We ran AM05 on MoNb (Pm-3m, cubic) and found that its density of states within about 0.2 eV of the Fermi energy is 0.577 states/eV per atom and its ⟨vF⟩ is 8.540 10⁵ m/s.
When B2Co3Ho (P6/mmm, hexagonal) (uniaxial strain ε = +3% along [11-20]) is calculated with GGA-PBEsol (remark: doubtful: the cells may be in different spin or electronic states, so their differences needn't come from the stated change), the density of states within about 0.2 eV of the Fermi energy is 1.032 states/eV per atom, the electron spin polarization in an energy window around EF is -53.29 % and the total energy per atom referenced to zero strain is -4.246 meV atom⁻¹.
When C2Ge3Sn (P3m1, trigonal) (under 7.5 GPa) is calculated with r2SCAN-L, the density of states within about 0.2 eV of the Fermi energy is 0.132 states/eV per atom.
We ran AM05 on Pb3Se4 (C2/m) and found that its density of states within about 0.2 eV of the Fermi energy is 0.547 states/eV per atom.
When AlMnRu (P4/nmm, tetragonal) (same cell size and shape as MnFeAl) is calculated with HSE, the density of states within about 0.2 eV of the Fermi energy is 0.769 states/eV per atom.
When AuCu3Zn4 (P4/mmm, tetragonal) is calculated with HSE, the density of states within about 0.2 eV of the Fermi energy is 0.211 states/eV per atom.
When LuZr3 (Pmm2, orthorhombic) is calculated with sX-LDA (remark: doubtful: the average over energy may be far from the value at the Fermi level itself, and can even change the other way), the density of states within about 0.2 eV of the Fermi energy is 0.700 states/eV per atom and the ⟨vF⟩ is 3.216 10⁵ m/s.
We ran HSE on AuNZr3 (Pm-3m, cubic) and found that its density of states within about 0.2 eV of the Fermi energy is 0.409 states/eV per atom.
When rhombohedral Bi (R-3m) is calculated with DFT-LDA, the density of states within about 0.2 eV of the Fermi energy is 0.105 states/eV per atom.
When CaLaPdZn (F-43m) is calculated with r²SCAN, the density of states within about 0.2 eV of the Fermi energy is 0.687 states/eV per atom, the ⟨vF⟩ is 4.891 10⁵ m/s, the free-carrier plasma energy averaged over all directions is 4.611 eV and the ρ0λ averaged over transport directions is 12.68 10⁻¹⁶ Ω m².
We ran GGA-PBEsol on CoPt8 (I4/mmm, tetragonal) and found that its density of states within about 0.2 eV of the Fermi energy is 1.370 states/eV per atom, its electron spin polarization in an energy window around EF is -33.58 % and its highest spin moment of any atom is 2.117 μB.
When C4HfNbTi2 (P4mm, tetragonal) is calculated with GGA-PBEsol, the density of states within about 0.2 eV of the Fermi energy is 0.248 states/eV per atom, the shear modulus (VRH average) is 202.5 GPa, the Young's modulus (Voigt–Reuss–Hill average) is 486.9 GPa, the elastic constant C11 is 534.1 GPa, the elastic constant C12 is 166.8 GPa and the elastic constant C13 is 113.5 GPa.